Simulation summary

Q: What does HSE06 ΔSCF on r2SCAN+rVV10 geometries give for a C atom (in C6H14AlO2; bonded to 3 H and C; one of 4 alike) of the adsorbed product of the step O-H* + Al(OiPr)3 → O-Al(OiPr)2* + iPrOH on hydroxylated α-Al2O3(0001), with 15.3 bridging OH per nm² (coverage 0.73 per nm²) (remark: not checked against measurements; the product may have lower forms)?
A: The core-level C 1s binding-energy shift (relative to C bonded to 3 H and C in gaseous Al(OiPr)3) is -1.49 eV.

Task: estimate the HSE06 ΔSCF on r2SCAN+rVV10 geometries result for a C atom (in C5H8O2; bonded to 2 C and O) of reacted acetylacetone (enol) (turned into C6H11O2 (with CH3 from the slab, on Si)) on OSiMe3- and OH-terminated amorphous SiO2 (2.1 and 2.1 per nm², respectively) (coverage 0.69 per nm²) (remark: not checked against measurements; one small patch, and a learned potential made the glass; the surface is metastable, as it has a lower form; other products may be lower).
Answer: C 1s photoelectron peak shift on the binding-energy scale, measured from C bonded to O and 2 C in Hacac vapour with heavy neighbours 1.31, 1.38 and 1.49 Å away -1.88 eV

Task: estimate the RPBE ΔSCF on r2SCAN+rVV10 geometries result for a C atom (bonded to H and 2 C, and to Co of the surface; C-C 1.42 to 1.44 Å, C-surface Co 2.04 Å; one of 3 alike) of intact adsorbed aniline on pristine cobalt (0001) substrate (coverage 1.19 per nm²) (remark: not checked against measurements).
Answer: core-level C 1s binding-energy shift (relative to C bonded to H and 2 C in gaseous aniline, a mean over 3 such atoms, after adding the adsorbate-free surface's work function) -0.44 eV

Task: estimate the r2SCAN ΔSCF on r2SCAN+rVV10 geometries result for a C atom (in C5HF6O2, which has no bond to the surface; bonded to O and 2 C; one of 2 alike) of reacted hexafluoroacetylacetone (enol) (split into C5HF6O2 (with no bond to the surface) and H (on N)) on amorphous Si3N4 with NH2 and NH surface densities of 4.3 and 4.3 nm⁻², respectively (coverage 0.86 per nm²) (remark: not checked against measurements; one small patch, and a learned potential made the glass; the surface is metastable, as it has a lower form; other products may be lower; less sure, as electrons probably drifted into a level that the hole pulls down).
Answer: core-level C 1s binding-energy shift (relative to C bonded to O and 2 C in gaseous Hhfac, a mean over 2 such atoms) -3.21 eV and final-state (screening) part of the C 1s shift (relative to C bonded to O and 2 C in gaseous Hhfac, a mean over 2 such atoms) -1.07 eV